Compound  Symmetry  System  Theory  Mean transverse normal strain [%]
AlBN$_2$  R3m  uniaxial [0001] strain of -0.5%  PBEsol  0.084
AlN$_3$Sc$_2$  I4/mmm  uniaxial [001] strain of +1.5%  PBEsol  -0.365